Calculated properties

compound, space group, system, theory, remark, result, observed
amorphous Al2O3 with 7.2 F per nm², -, "Cl atom (bonded to Al; one of 2 alike) of intact adsorbed AlCl3, coverage 0.90 per nm²", r²SCAN+rVV10, "one small patch, and a learned potential made the glass; the surface is metastable, as it has a lower form; a bond of the surface opens", r(Cl-Al) 2.07 Å; height h above the top non-H atom of the adsorbate-free slab 3.3 Å, -
wurtzite gallium mononitride, -, "Zn dopant on a Ga site (Zn_Ga), net spin moment: 1 μB for charge 0, 0 μB for charge -1", r²SCAN, depends on the cell's size; this method missed its lab check, acceptor ionization energy (0/-) 0.20 eV; trap depth Ec − Et (0/-) 2.17 eV, "GaN (P63mc): defect level above the valence band = 0.4 eV (for Zn, acceptor, Zn on Ga site), defect level above the valence band = 0.4 eV (for Zn, acceptor, -/0, Ga site, photoluminescence)"
gas-phase reaction Pd(Me-amd)2 + H2O → Pd(OH)(Me-amd) + HMe-amd, -, "Me-amd: N,N'-dimethylacetamidinato", PBE0-D3(BJ), not checked against measurements; the saddle lies below the separated products; the barrier from the reactants' complex may be much higher, "enthalpy of activation, ΔH‡, at T = 298 K for a single step, with separated reactants as the zero of enthalpy 37.0 kJ/mol; entropy of activation at 298 K and 1 bar (elementary step, from separated reactants) -147 J/(mol K)", -
RhSn, P213, r2SCAN-optimized geometry, r²SCAN + SOC + Boltzmann transport with a constant mean free path, the same calculation in r2SCAN missed its lab check; the mean Hall coefficient's sign depends on the scattering that is assumed, low-field Hall coefficient R0 at T = 295 K 24.2 ×10⁻¹⁰ m³/C, -